First-principles data

Task: estimate the DFT-LDA result for MgMnZn₂N (magnesium manganese zinc nitride) in P4/mmm (remark: not the ground state).
Answer: density of states within about 0.2 eV of the Fermi energy 0.612 states/eV per atom, spin polarisation near the Fermi level -34.48 % and largest atomic spin magnetic moment 2.307 μ_B

Task: estimate the r²SCAN result for Cd₂HgMg₂S₄Se in C2 (C2 ordering, 61% unlike pairs).
Answer: average volume per atom 20.1 Å³ per atom

Task: estimate the AM05 result for PbHg4Te5 in I-4m2.
Answer: heat of formation -0.18 eV per atom

Task: estimate the r2SCAN+SOC result for Fe2P-type dipalladium silicide (biaxial ε_∥ = -1%, (11-20) plane).
Answer: density of states within about 0.2 eV of the Fermi energy 0.198 states/eV per atom

Q: What does r²SCAN give for Ca3HgO in Pm-3m?
A: The average volume per atom is 22.4 Å³ per atom.

Q: What does HSE give for Cu2HgAl2S5 in P1 (Cm order with 68% unlike pairs)?
A: The computed band gap E_g is 1.69 eV.

Task: estimate the r2SCAN+SOC result for Hf5Se4 in I4/m.
Answer: density of states within about 0.2 eV of the Fermi energy 0.432 states/eV per atom

Task: estimate the M06-HF result for KAg₂BiCl₆ (potassium silver bismuth chloride) in R-3.
Answer: computed band gap E_g 9.86 eV

Task: estimate the HISS result for Zr₆CrSb₂ (zirconium chromium antimonide) in P-62m (uniaxially strained by -1% along [1-100]).
Answer: computed band gap E_g 0.00 eV

Task: estimate the HSE06+D3 result for C₄H₉PO₄Te in Pc.
Answer: computed minimum vertical band gap 4.225 eV

Q: What does B1WC give for YLuCl₂Br₄ in C2?
A: The computed minimum vertical band gap is 5.344 eV.

Task: estimate the SOGGA11 result for Hf₂WS₂Se₄ in P3m1 (remark: doubtful: it includes the strain energy of another functional's geometry).
Answer: heat of formation -0.96 eV per atom